Computed values

At the r²SCAN level, the point defect Oᵢ in Ir₂Ni (space group No. 71) shows a binding energy of an extra oxygen atom to the host lattice of -1.04 eV, a volume change on inserting one O atom of 10.9 Å³ and a Δμ_tot of the cell upon incorporation of a single O atom of 1.78 μB. At the r²SCAN+rVV10 level, WY₆O₁₂ (space group No. 148) shows a shear modulus μ of 75 GPa and an elastic modulus (E) of 195 GPa. At the GGA-PBEsol level, Al₂Ru₂CaB(001) surface (space group No. 123) shows a surface energy γ of 1.24 J/m2. According to r²SCAN+rVV10, β-BiCsS₂(100) surface has a surface energy γ of 0.28 J/m2. At the r²SCAN level, Rh₅V₂Si (space group No. 55) shows a shear modulus μ of 98 GPa and an elastic modulus (E) of 259 GPa. According to r²SCAN, NbYCa₂O₆(010) surface (space group No. 14) has a surface energy γ of 1.22 J/m2. At the r²SCAN level, PtCs₂ (space group No. 194) shows a net magnetization of 0.00 μB per atom. According to mBJ, Al₃Ca₃SbSi₂O₁₄ (space group No. 150) has a calculated offset of the smallest direct gap above E_g from the modified Becke–Johnson (mBJ) potential of 0.14 eV. According to r²SCAN, Ga₃Cu₂Hf₂ (space group No. 63) has a shear modulus μ of 76 GPa and an elastic modulus (E) of 192 GPa. At the r²SCAN level, CdCu₂SiO₄ (space group No. 7) shows a V/N of 11.8 Å3/atom. At the the study of a defect (r²SCAN, against HSE06's band edges) level, the point defect Bi_Si in ZnCu₂SiTe₃S (space group No. 8) shows an E_f(defect) at E_F = (E_V + E_C)/2 for the most favorable chemical potentials of 1.22 eV and a defect formation energy at mid-gap on the lowest-energy site under the most favorable growth conditions of 1.22 eV. According to r²SCAN, Sr₂₄Sb₇B₈O₂₄P (space group No. 164) has a ρ of 4.29 g cm⁻³, an energy relative to competing phases of 2 meV atom⁻¹ and a cohesive energy (E_coh) of 5.43 eV atom⁻¹. At the r²SCAN level, Mn4Co8Ga3Ge (space group R-3m) (remark: the magnetic order is undecided) shows a net magnetization of 1.13 μB per atom. At the an optimally tuned hybrid (PBE-based) level, pyrochlore Zr₂Sm₂O₇ (remark: 4f levels left out) shows a calculated direct–fundamental bandgap difference (optimally tuned hybrid functional) of 0.05 eV, an optimally tuned short-range exact-exchange fraction of 25.7 % and a spread Ω of the Wannier function used in the optimal tuning of 1.26 Å². At the r²SCAN level, Co₄VTi₅ (space group No. 123) shows an E_f of -0.31 eV atom⁻¹. According to r²SCAN, Cu₃Ni₄GeV₁₆O₄₈ (space group No. 5) (remark: the magnetic order is undecided) has a net magnetization of 0.10 μB per atom.